Calculated properties

orthopyroxene magnesium metagermanate, -2.25% biaxial strain in the (001) plane
functional: HSE06
longest O bond length in the first coordination shell: 1.797 angstrom
ε_⊥ (normal to the (001) plane): 1.998 %

Zr4P3O (Cmmm)
functional: r²SCAN
longest O bond length in the first coordination shell: 2.511 angstrom

C2H8MgN2O4S2 (P2_1/c), at 2 GPa
functional: HSE06+D3
longest O bond length in the first coordination shell: 0.983 angstrom
volume change: -11.17 %

LuSeO3F (P-1)
functional: r²SCAN
longest O bond length in the first coordination shell: 1.733 angstrom

ScVTa2O8 (P2), +3% biaxial strain in the (001) plane
functional: r²SCAN
longest O bond length in the first coordination shell: 2.209 angstrom
ε_⊥ (normal to the (001) plane): -2.600 %

C2H5O3Re (P2_1/c), at 3 GPa
functional: HSE06+D3
longest O bond length in the first coordination shell: 1.704 angstrom
volume change: -15.52 %

Sr3MoO6 (C2/m), at 5 GPa
functional: HSE06
longest O bond length in the first coordination shell: 1.906 angstrom
volume change: -4.016 %

C16H11BrO (P2_1/c), at 0.5 GPa
functional: HSE06+D3
longest O bond length in the first coordination shell: 1.214 angstrom
volume change: -4.266 %

baddeleyite-type titanium(IV) oxide (P2_1/c), +1% uniaxial strain along [010]
functional: HSE06
longest O bond length in the first coordination shell: 2.236 angstrom
avg. transverse strain ε_T: -0.270 %

Sr2Cu3O5 (Immm)
functional: r²SCAN
longest O bond length in the first coordination shell: 2.134 angstrom

Sr2TeSeV4O16 (C2/m), +1% uniaxial strain along [100]
functional: r²SCAN
longest O bond length in the first coordination shell: 1.764 angstrom
avg. transverse strain ε_T: -0.113 %

LiY2RuO6 (C2/m), at 5 GPa
functional: HSE06
longest O bond length in the first coordination shell: 2.191 angstrom
volume change: -4.456 %

AsOFCl2 (P21/c), at 4 GPa
functional: r2SCAN+D3(BJ)
longest O bond length in the first coordination shell: 1.617 angstrom
volume change: -18.61 %

CO2 (carbon dioxide) (Pnma), at 3 GPa
functional: HSE06+D3
longest O bond length in the first coordination shell: 1.161 angstrom
volume change: -19.40 %

ScNbO4 (scandium orthoniobate) (Cmmm), -0.8% uniaxial strain along [100]
functional: GGA-PBEsol
longest O bond length in the first coordination shell: 2.139 angstrom
avg. transverse strain ε_T: 0.124 %

Li2CoCrO4 (C2/m), +0.5% uniaxial strain along [001]
functional: GGA-PBEsol
longest O bond length in the first coordination shell: 2.162 angstrom
avg. transverse strain ε_T: -0.126 %

C9H11ClN2O (P-1), at 0.5 GPa
functional: HSE06+D3
longest O bond length in the first coordination shell: 0.980 angstrom
volume change: -3.833 %

Pb2ZrSnO6 (Pm), +1.5% biaxial strain in the (001) plane
functional: r²SCAN
longest O bond length in the first coordination shell: 2.231 angstrom
ε_⊥ (normal to the (001) plane): -1.115 %

kyanite (Al2SiO5) (P-1)
functional: r²SCAN
longest O bond length in the first coordination shell: 1.988 angstrom

Sr3LaRuZnO8 (Amm2)
functional: r²SCAN
longest O bond length in the first coordination shell: 2.379 angstrom

C10H2I2O2S2 (P2_1/c), at 6 GPa
functional: r2SCAN+D3(BJ)
longest O bond length in the first coordination shell: 1.229 angstrom
volume change: -21.07 %

Gd2S3-type yttrium sesquioxide (Pnma), -1% uniaxial strain along [010]
functional: HSE06
longest O bond length in the first coordination shell: 2.711 angstrom
avg. transverse strain ε_T: 0.260 %

C5H10N2O6 (P2_1), at 6 GPa
functional: r2SCAN+D3(BJ)
longest O bond length in the first coordination shell: 1.267 angstrom
volume change: -17.28 %

CuWO3F2 (P2_1/m), at 4 GPa
functional: r²SCAN
longest O bond length in the first coordination shell: 1.896 angstrom
volume change: -4.351 %

C6H11NO2 (Pna2_1), at 2 GPa
functional: r2SCAN+D3(BJ)
longest O bond length in the first coordination shell: 1.262 angstrom
volume change: -7.164 %

Y2Si2O7 (YPS) (P2_1/m), -0.5% biaxial strain in the (010) plane
functional: r²SCAN
longest O bond length in the first coordination shell: 1.677 angstrom
ε_⊥ (normal to the (010) plane): 0.408 %

ordered Hf0.25Ti0.75O2 (Cm), +1% biaxial strain in the (001) plane
functional: r²SCAN
longest O bond length in the first coordination shell: 2.119 angstrom
ε_⊥ (normal to the (001) plane): -0.934 %

YBO2Se (Cmc2_1), +1.2% uniaxial strain along [010]
functional: HSE06
longest O bond length in the first coordination shell: 1.388 angstrom
avg. transverse strain ε_T: -0.195 %

RbCo3O6 (C2/m), -2% biaxial strain in the (010) plane
functional: GGA-PBEsol
longest O bond length in the first coordination shell: 1.870 angstrom
ε_⊥ (normal to the (010) plane): 0.877 %

Rb2PdPtO4 (Amm2), -1.2% biaxial strain in the (100) plane
functional: r²SCAN
longest O bond length in the first coordination shell: 1.971 angstrom
ε_⊥ (normal to the (100) plane): 0.311 %

PbTi3O7 (P21/m), -1% uniaxial strain along [100]
functional: r²SCAN
longest O bond length in the first coordination shell: 2.264 angstrom
avg. transverse strain ε_T: 0.255 %

Nb2O5 (diniobium pentoxide) (Pmma), -2% biaxial strain in the (001) plane
functional: r²SCAN
longest O bond length in the first coordination shell: 2.168 angstrom
ε_⊥ (normal to the (001) plane): 1.283 %